Computed values

Q: What does GGA-PBEsol give for the (21-30) hexagonal Fe7B3 surface (P6_3mc)?
A: The γ_surf is 3.14 J m⁻².

Q: What does r2SCAN meta-GGA give for orthorhombic Cs5KAsI3 (Pmc2_1) (NM calculation)?
A: The V/N is 54.9 A^3/atom.

Q: What does r2SCAN meta-GGA give for CaFeIn (I4/mmm)?
A: The V/N is 23.2 A^3/atom.

Q: What does r2SCAN+U+rVV10 give for orthorhombic Fe3(PO4)(OH)6·3H2O (Cmc2_1)?
A: The formation energy per atom is -1.40 eV/atom.